formula	system	theory	remark	result
dehydrated amorphous SiO₂ with strained, exposed Si sites and 1.4 free OH/nm²	Si atom (bonded to 4 O) of intact adsorbed Si(OEt)4, adsorbed at a surface density of 0.69 × 10¹⁴ per cm²	r²SCAN ΔSCF on r²SCAN+rVV10 geometries	its lab check passed, but had no case like this; one small patch, and a learned potential made the glass; the surface is metastable, as it has a lower form; at best metastable, as a reacted form is lower	core-level Si 2p3/2 binding energy (from the vacuum level of the adsorbate-free surface, calibrated to one measured line) 109.01 eV; core-level Si 2p3/2 binding-energy shift (relative to the substrate's own line) 0.20 eV; initial-state part of the Si 2p3/2 shift (relative to the substrate's own line) 0.21 eV; final-state (screening) part of the Si 2p3/2 shift (relative to the substrate's own line) -0.01 eV
clean CoSi₂(111) with the surface stacking sequence Si/Co/Si	surface Si atom (bonded to 3 Co and Si, and to I and Ti of the adsorbate; level with the adsorbate-free surface's top heavy atom) beside intact adsorbed TiI4, adsorbed at a surface density of 0.91 × 10¹⁴ per cm²	r²SCAN ΔSCF on r²SCAN+rVV10 geometries	its lab check passed, but had no case like this; partly dissociated, with a bond stretched by over 18%; at best metastable, as a reacted form is lower	core-level Si 2p3/2 binding energy (from the Fermi level, calibrated to one measured line) 99.20 eV; core-level Si 2p3/2 binding-energy shift (relative to the substrate's own line) -0.19 eV; initial-state part of the Si 2p3/2 shift (relative to the substrate's own line) 0.01 eV; final-state (screening) part of the Si 2p3/2 shift (relative to the substrate's own line) -0.20 eV
F- and NH-terminated amorphous Si₃N₄ (4.3 and 4.3 per nm², respectively)	surface Si atom (bonded to 4 N, and to N of the adsorbate; 1.5 Å below the adsorbate-free surface's top heavy atom) beside intact adsorbed NH3, adsorbed at a surface density of 0.86 × 10¹⁴ per cm²	PBEsol ΔSCF on r²SCAN+rVV10 geometries	its lab check passed, but had no case like this; one small patch, and a learned potential made the glass; the surface is metastable, as it has a lower form	core-level Si 2p3/2 binding energy (from the vacuum level of the adsorbate-free surface, calibrated to one measured line) 107.01 eV; core-level Si 2p3/2 binding-energy shift (relative to the substrate's own line) 0.15 eV
Si₀.₅Ge₀.₅(100)-(2×1) slab whose dimer atoms each carry one Cl	surface Si atom (bonded to Cl, Si and 2 Ge, and to N of the adsorbate; 1.7 Å below the adsorbate-free surface's top heavy atom) beside intact adsorbed Hf(NMe2)4, adsorbed at a surface density of 0.82 × 10¹⁴ per cm²	HSE06 ΔSCF on r²SCAN+rVV10 geometries	its lab check passed, but had no case like this; one random arrangement of the alloy; at best metastable, as a reacted form is lower; less sure, as electrons probably drifted into a level that the hole pulls down	core-level Si 2p3/2 binding energy (from the vacuum level of the adsorbate-free surface, calibrated to one measured line) 106.73 eV; core-level Si 2p3/2 binding-energy shift (relative to the substrate's own line) 1.30 eV
monoclinic HfO₂(1̄11) hydroxylated to 2.3 bridged and 2.3 terminal OH groups/nm²	Si atom (bonded to 2 H and N, and to 2 O of the surface) of intact adsorbed SiH3(NMe2), adsorbed at a surface density of 0.76 × 10¹⁴ per cm²	PBEsol ΔSCF on r²SCAN+rVV10 geometries	its lab check passed, but had no case like this	core-level Si 2p3/2 binding energy (from the vacuum level of the adsorbate-free surface, calibrated to one measured line) 106.09 eV
clean NiSi(010) surface (indexed in Pnma with b as the shortest axis)	surface Si atom (bonded to 4 Ni, and to Cl and Nb of the adsorbate; 0.1 Å above the adsorbate-free surface's top heavy atom; one of 2 alike) beside reacted NbCl5 (split into Cl3Nb (on Ni and Si), Cl (on Si) and Cl (on Ni and Si)), adsorbed at a surface density of 0.89 × 10¹⁴ per cm²	RPBE ΔSCF on r²SCAN+rVV10 geometries	its lab check passed, but had no case like this; the thin slab distorts; the surface is metastable, as it has a lower form; other products may be lower	core-level Si 2p3/2 binding energy (from the Fermi level, calibrated to one measured line) 100.04 eV; core-level Si 2p3/2 binding-energy shift (relative to the substrate's own line) 0.37 eV
bare β-Ga₂O₃ (010) surface	Si atom (in Cl4Si2; bonded to 2 Cl and Si, and to O of the surface; Si-Cl 2.04 Å, Si-Si 2.36 Å, Si-surface O 1.60 Å) of reacted Si2Cl6 (split into Cl4Si2 (on O) and 2 × Cl (on Ga)), adsorbed at a surface density of 0.73 × 10¹⁴ per cm²	HSE06 ΔSCF on r²SCAN+rVV10 geometries	its lab check passed, but had no case like this; the surface is metastable, as it has a lower form; other products may be lower	core-level Si 2p3/2 binding energy (from the vacuum level of the adsorbate-free surface, calibrated to one measured line) 107.56 eV
clean Cu₂O(111) surface	Si atom (in H2ISi; bonded to 2 H and I, and to O of the surface) of reacted SiH2I2 (split into H2ISi (on Cu and O) and I (on Cu)), adsorbed at a surface density of 0.81 × 10¹⁴ per cm²	HSE06 ΔSCF on r²SCAN+rVV10 geometries	its lab check passed, but had no case like this; another termination may be more stable; the surface is metastable, as it has a lower form; includes a rearrangement of the slab; other products may be lower; less sure, as electrons probably drifted into a level that the hole pulls down	core-level Si 2p3/2 binding energy (from the vacuum level of the adsorbate-free surface, calibrated to one measured line) 107.21 eV
(1̄11)-oriented monoclinic ZrO₂ after surface hydroxylation (4.5 × 10¹⁴ OH/cm² in bridging sites)	Si atom (bonded to 2 H and 2 I, and to 2 O of the surface) of intact adsorbed SiH2I2, adsorbed at a surface density of 0.75 × 10¹⁴ per cm²	PBEsol ΔSCF on r²SCAN+rVV10 geometries	its lab check passed, but had no case like this; at best metastable, as a reacted form is lower; a bond of the surface opens	core-level Si 2p3/2 binding energy (from the vacuum level of the adsorbate-free surface, calibrated to one measured line) 105.87 eV
clean W(110) surface	Si atom (bonded to N and H, and to 3 W of the surface) of intact adsorbed SiH3(NiPr2), adsorbed at a surface density of 0.88 × 10¹⁴ per cm²	RPBE ΔSCF on r²SCAN+rVV10 geometries	its lab check passed, but had no case like this; partly dissociated, with a bond stretched by over 18%; at best metastable, as a reacted form is lower	core-level Si 2p3/2 binding energy (from the Fermi level, calibrated to one measured line) 100.38 eV
bare Si(111), with adatoms and rest atoms (2×2)	Si atom (in ClH2Si; bonded to 2 H and Cl, and to Si of the surface) of reacted SiH2Cl2 (split into ClH2Si (on Si) and Cl (on Si)), adsorbed at a surface density of 0.65 × 10¹⁴ per cm²	HSE06 ΔSCF on r²SCAN+rVV10 geometries	its lab check passed, but had no case like this; the real surface's full reconstruction is left out; other products may be lower	core-level Si 2p3/2 binding energy (from the vacuum level of the adsorbate-free surface, calibrated to one measured line) 105.79 eV; core-level Si 2p3/2 binding-energy shift (relative to the substrate's own line) 1.69 eV
clean Co(0001) surface	Si atom (in SiH2; bonded to 2 H, and to 3 Co of the surface) of the adsorbed product of the step SiH2Cl* → SiH2* + Cl* (earlier: SiH2Cl2 dissociates at its bond to Cl), adsorbed at a surface density of 1.19 × 10¹⁴ per cm²	RPBE ΔSCF on r²SCAN+rVV10 geometries	its lab check passed, but had no case like this; the product may have lower forms	core-level Si 2p3/2 binding energy (from the Fermi level, calibrated to one measured line) 99.26 eV
amorphous Si2N2O with 1.7 NH2, 3.4 OH and 3.4 NH per nm²	surface Si atom (bonded to O and 3 N, and to O of the adsorbate; 1.9 Å below the adsorbate-free surface's top heavy atom) beside intact adsorbed acetone, coverage 0.85 per nm²	PBEsol ΔSCF on r²SCAN+rVV10 geometries	its lab check passed, but had no case like this; one small patch, and a learned potential made the glass; the surface is metastable, as it has a lower form	core-level Si 2p3/2 binding energy (from the vacuum level of the adsorbate-free surface, calibrated to one measured line) 107.10 eV; core-level Si 2p3/2 binding-energy shift (relative to the substrate's own line) 0.64 eV
clean GaAs(110) surface	Si atom (in Cl3Si; bonded to 3 Cl, and to As of the surface) of the adsorbed product of the step Si2Cl6 → SiCl3* + SiCl3* (SiCl3 = trichlorosilyl), adsorbed at a surface density of 0.74 × 10¹⁴ per cm²	HSE06 ΔSCF on r²SCAN+rVV10 geometries	its lab check passed, but had no case like this; the product may have lower forms	core-level Si 2p3/2 binding energy (from the vacuum level of the adsorbate-free surface, calibrated to one measured line) 107.91 eV
clean (001) face of TiSi₂ in the C54 structure	surface Si atom (bonded to 2 Si and 4 Ti, and to Ti of the adsorbate; 0.1 Å below the adsorbate-free surface's top heavy atom) beside reacted TiCp(NMe2)3 (split into C6H18N3Ti (on Si and Ti) and C5H5 (on Ti)), adsorbed at a surface density of 0.64 × 10¹⁴ per cm²	RPBE ΔSCF on r²SCAN+rVV10 geometries	its lab check passed, but had no case like this; the thin slab distorts; the surface is metastable, as it has a lower form; other products may be lower	core-level Si 2p3/2 binding energy (from the Fermi level, calibrated to one measured line) 98.94 eV; core-level Si 2p3/2 binding-energy shift (relative to the substrate's own line) -0.14 eV
clean GaN(101̄0) surface	Si atom (in H4Si2; bonded to 2 H and Si, and to N of the surface; one of 2 alike) of reacted Si2H6 (split into H4Si2 (on N) and 2 × H (on Ga)), adsorbed at a surface density of 1.01 × 10¹⁴ per cm²	PBEsol ΔSCF on r²SCAN+rVV10 geometries	its lab check passed, but had no case like this; other products may be lower	core-level Si 2p3/2 binding energy (from the vacuum level of the adsorbate-free surface, calibrated to one measured line) 106.03 eV
clean Pt(111) surface	Si atom (bonded to 3 C and Cl) of intact adsorbed SiMe3Cl, adsorbed at a surface density of 0.94 × 10¹⁴ per cm²	RPBE ΔSCF on r²SCAN+rVV10 geometries	its lab check passed, but had no case like this; at best metastable, as a reacted form is lower	core-level Si 2p3/2 binding energy (from the Fermi level, calibrated to one measured line) 100.68 eV
clean 4H-SiC(112̄0) surface	Si atom (in ClH2Si; bonded to 2 H and Cl, and to C of the surface) of reacted SiH2Cl2 (split into ClH2Si (on C and Si) and Cl (on Si)), adsorbed at a surface density of 0.93 × 10¹⁴ per cm²	HSE06 ΔSCF on r²SCAN+rVV10 geometries	its lab check passed, but had no case like this; other products may be lower	core-level Si 2p3/2 binding energy (from the vacuum level of the adsorbate-free surface, calibrated to one measured line) 107.31 eV; core-level Si 2p3/2 binding-energy shift (relative to the substrate's own line) 1.75 eV
TiN(111), with a full layer of O in the places of the next N, and H on one O in three	Si atom (in Cl5Si2; bonded to 2 Cl and Si, and to O of the surface) of the adsorbed product of the step O-H* + Si2Cl6 → O-Si(SiCl3)Cl2* + HCl (SiCl3 = trichlorosilyl), coverage 1.08 per nm²	PBEsol ΔSCF on r²SCAN+rVV10 geometries	its lab check passed, but had no case like this; an idealized termination; the product may have lower forms	core-level Si 2p3/2 binding energy (from the Fermi level, calibrated to one measured line) 102.78 eV
Ge(100)(2×1) with 0.5 ML OH and 0.5 ML H paired on each dimer, with OH confined to one side of the row	Si atom (in SiH2; bonded to 2 H, and to O and Ge of the surface) of reacted Si2H6 (split into H3OSi (with OH from the slab, on Ge) and H4Si (with no bond to the surface)), adsorbed at a surface density of 0.78 × 10¹⁴ per cm²	r²SCAN ΔSCF on r²SCAN+rVV10 geometries	its lab check passed, but had no case like this; other products may be lower	core-level Si 2p3/2 binding energy (from the vacuum level of the adsorbate-free surface, calibrated to one measured line) 105.62 eV
clean Cu(100) surface	Si atom (in SiH3; bonded to 3 H, and to 4 Cu of the surface; one of 2 alike) of reacted Si2H6 (split into 2 × SiH3 (on Cu)), adsorbed at a surface density of 0.99 × 10¹⁴ per cm²	PBEsol ΔSCF on r²SCAN+rVV10 geometries	its lab check passed, but had no case like this; other products may be lower	core-level Si 2p3/2 binding energy (from the Fermi level, calibrated to one measured line) 100.03 eV
(2×2)-O_fcc/Ir(111) at θ_O = 0.25	Si atom (bonded to 4 Br, and to O and Ir of the surface) of intact adsorbed SiBr4, adsorbed at a surface density of 0.98 × 10¹⁴ per cm²	PBEsol ΔSCF on r²SCAN+rVV10 geometries	its lab check passed, but had no case like this; at best metastable, as a reacted form is lower	core-level Si 2p3/2 binding energy (from the Fermi level, calibrated to one measured line) 101.33 eV
bare AlN(10-10)	Si atom (in H7NSi3; bonded to 2 H and N, and to N of the surface; one of 2 alike) of reacted trisilylamine (split into H7NSi3 (on N) and 2 × H (on Al)), coverage 1.08 per nm²	r²SCAN ΔSCF on r²SCAN+rVV10 geometries	its lab check passed, but had no case like this; other products may be lower	core-level Si 2p3/2 binding energy (from the vacuum level of the adsorbate-free surface, calibrated to one measured line) 106.58 eV
clean c-TaN(100) with a distorted structure	Si atom (bonded to 2 H and N, and to N of the surface) of intact adsorbed trisilylamine, adsorbed at a surface density of 0.65 × 10¹⁴ per cm²	PBEsol ΔSCF on r²SCAN+rVV10 geometries	its lab check passed, but had no case like this; the thin slab distorts; the surface is metastable, as it has a lower form; the slab is probably too thin, so it may be 0.4 eV off; at best metastable, as a reacted form is lower; a bond of the surface opens	core-level Si 2p3/2 binding energy (from the Fermi level, calibrated to one measured line) 101.41 eV